Simulation summary

When a Zn atom (neighbours O at 1.97, 2.00, 2.02, 2.08 and 2.27 Å; nearest metal Ga at 2.77 Å; 2.77 Å from the defect) at interstitial H (charge 0; as H on metal; nearest metals Zn at 1.8 Å, Zn at 1.8 Å, Zn at 2.8 Å, Ga at 3.1 Å and Ga at 3.1 Å) in InGaZnO4 in a low-density amorphous state at 5.53 g/cm³ is calculated with r2SCAN (remark: a learned potential made the glass; the structure isn't a minimum in HSE06; this form is never the stable one in HSE06), the Ns↑ − Ns↓ in the atom's PAW sphere is -0.002 electrons, the p-projected spin density integrated over the atomic PAW sphere is -0.002 electrons and the d-projected spin population within the atomic PAW sphere is 0.003 electrons.